Calculated properties

3C-SiC [#216], silicon-site scandium, total magnetic moment 0 μB for q = +1 and 1 μB for q = 0
functional: DD-r2SCAN
remark: the spin is unsure; may be a broken-symmetry spin state; such values missed their lab check
effective phonon energy (charge +1, along the +1/0 configuration coordinate): 46 meV
relaxation energy (charge 0, from the geometry of charge +1): 0.46 eV
Huang Rhys factor (charge 0, from the geometry of charge +1): 8.5
effective phonon energy (charge 0, along the +1/0 configuration coordinate): 49 meV
emission width at 0 K (electron capture at charge +1): 0.35 eV

GaN, gallium-site lithium paired with gallium-site aluminum, total magnetic moment 3 μB for q = +1 and 2 μB for q = 0
functional: HSE06
remark: the same atoms are lower as another defect; the spin is unsure; such values missed their lab check
effective phonon energy (charge +1, along the +1/0 configuration coordinate): 33 meV
relaxation energy (charge 0, from the geometry of charge +1): 0.53 eV
Huang Rhys factor (charge 0, from the geometry of charge +1): 12
effective phonon energy (charge 0, along the +1/0 configuration coordinate): 39 meV
emission width at 0 K (electron capture at charge +1): 0.30 eV

HfZrO4 [Pc], interstitial O, net spin 0 μB at charge +2 and 1 μB at charge +1, in a metastable form at charge +1
functional: HSE06
remark: one charge is never the lowest (negative U); such values missed their lab check
effective phonon energy (charge +2, along the +2/+1 configuration coordinate): 70 meV
relaxation energy (charge +1, from the geometry of charge +2): 3.70 eV
Huang Rhys factor (charge +1, from the geometry of charge +2): 99
effective phonon energy (charge +1, along the +2/+1 configuration coordinate): 36 meV

hexagonal La2O3 [#164], lanthanum-site nickel, total magnetic moment 5 μB for q = +2 and 4 μB for q = +1
functional: r²SCAN
remark: the same atoms are lower as another defect; the spin is unsure; such values missed their lab check
effective phonon energy (charge +2, along the +2/+1 configuration coordinate): 18 meV
relaxation energy (charge +1, from the geometry of charge +2): 0.53 eV
Huang Rhys factor (charge +1, from the geometry of charge +2): 15
effective phonon energy (charge +1, along the +2/+1 configuration coordinate): 22 meV
emission width at 0 K (electron capture at charge +2): 0.37 eV

monoclinic HfO2 [P21/c], Ba on Hf's site next to F on O's site, on the O site with 3 Hf neighbours at a mean 2.08 Å, net spin 1 μB at charge +2 and 0 μB at charge +1
functional: r²SCAN
remark: one charge would lose its carrier to a band; such values missed their lab check
effective phonon energy (charge +2, along the +2/+1 configuration coordinate): 20 meV
relaxation energy (charge +1, from the geometry of charge +2): 1.21 eV
Huang Rhys factor (charge +1, from the geometry of charge +2): 36
effective phonon energy (charge +1, along the +2/+1 configuration coordinate): 28 meV
emission width at 0 K (electron capture at charge +2): 0.56 eV

InP, indium-site sodium, total magnetic moment 0 μB for q = 0 and 1 μB for q = -1
functional: DD-r2SCAN
remark: the spin is unsure; one vibration describes it poorly; such values missed their lab check
effective phonon energy (charge 0, along the 0/-1 configuration coordinate): 30 meV
effective phonon energy (charge -1, along the 0/-1 configuration coordinate): 24 meV

low quartz (SiO2), lithium interstitial defect paired with silicon-site magnesium, total magnetic moment 1 μB for q = +2 and 2 μB for q = +1, metastable configuration at q = +1
functional: r²SCAN
remark: it has rearranged away from the named sites; the same atoms are lower as another defect; a lower electronic state was found; one vibration describes it poorly; one charge would lose its carrier to a band; such values missed their lab check
effective phonon energy (charge +2, along the +2/+1 configuration coordinate): 49 meV
Huang Rhys factor (charge +1, from the geometry of charge +2): 270
effective phonon energy (charge +1, along the +2/+1 configuration coordinate): 14 meV
emission width at 0 K (electron capture at charge +2): 1.04 eV

monoclinic ZrO2, zirconium-site barium, total magnetic moment 0 μB for q = 0 and 1 μB for q = -1
functional: DD-r2SCAN
remark: one charge is never the lowest (negative U); such values missed their lab check
effective phonon energy (charge 0, along the 0/-1 configuration coordinate): 55 meV
relaxation energy (charge -1, from the geometry of charge 0): 3.90 eV
Huang Rhys factor (charge -1, from the geometry of charge 0): 100
effective phonon energy (charge -1, along the 0/-1 configuration coordinate): 36 meV

cubic Y2O3, yttrium-site nickel, Y site with O coordination number 6 and average bond distance 2.28 Å, supercell moment 1 μB for charge 0, 2 μB for charge -1
functional: HSE06
remark: such values missed their lab check
effective phonon energy (charge 0, along the 0/-1 configuration coordinate): 37 meV
relaxation energy (charge -1, from the geometry of charge 0): 1.46 eV
Huang Rhys factor (charge -1, from the geometry of charge 0): 40
effective phonon energy (charge -1, along the 0/-1 configuration coordinate): 33 meV
emission width at 0 K (electron capture at charge 0): 0.63 eV